At the DFT-HSE06 level, MnGeO4 (Pmmm) shows a theoretical band gap of 2.30 eV.
At the DFT-r2SCAN level, CoNi2Ga7 (I4/mmm, tetragonal) shows an energy of formation of -0.23 eV per atom.
At the Boltzmann equation in PET-MAD, on a structure that the potential relaxed and DFT didn't level, TlCu2TaTe4 (C2, monoclinic) (temperature: 300) shows a share of the lattice thermal conductivity that is tunnelling between modes at 300 K by the Boltzmann equation in a learned potential of 39.55 %, a share of the heat-carrying phonons' scattering that is by four-phonon collisions at 300 K by the Boltzmann equation in a learned potential of 20.1 %, a free path beyond which half of the heat is carried at 300 K by the Boltzmann equation in a learned potential of 2.0 nm, a lattice thermal conductivity along a at 300 K by the Boltzmann equation in a learned potential of 0.12 W/(m K), a lattice thermal conductivity along b at 300 K by the Boltzmann equation in a learned potential of 0.31 W/(m K) and a lattice thermal conductivity along c at 300 K by the Boltzmann equation in a learned potential of 0.18 W/(m K).
At the DFT-r2SCAN level, the (011) surface of SnGeAs3P (P2) (remark: may be polar) shows a surface energy of 0.52 J/m².
According to DFT-r2SCAN, Na2InIrS4 (R-3m, rhombohedral) has a net moment of 0.00 μB per atom.
At the DFT-r2SCAN level, Ru2AlSi (Fm-3m) shows a density of 8.45 g/cm³, an energy above competing phases of 9 meV/atom, a cohesive energy of 5.97 eV/atom and a states at Fermi level of 0.40 per eV per atom.
According to DFT-r2SCAN, PbPtS (P213) has a bulk modulus of 111 GPa.
At the r2SCAN, for the best-conducting or the mean polarisation level, Al2WCN2 (R3m, rhombohedral) (remark: above a zero of ε1 at 0.35 eV that is too damped to count) shows an energy of the lowest plasmon for the best-conducting or the mean polarisation of 2.35 eV.
According to PBEsol+U, of the electrons alone, at long wavelengths, Ti16O31 (Cm, monoclinic) has a refractive index of 2.542 and a birefringence of 0.244.
At the DFT-HSE06 level, FeF4 (I41md, tetragonal) shows a theoretical least direct gap of 3.74 eV, a density of 3.42 g/cm³ and an energy above competing phases of 98 meV/atom.
At the r2SCAN+rVV10 level, Hf4Zr6Ir9AuGe2Sb8 (Cm, monoclinic) shows a bulk modulus of 166 GPa.
At the HSE06+D3 level, KCdGaSb2 (Pnma, orthorhombic) shows a density of 5.27 g/cm³.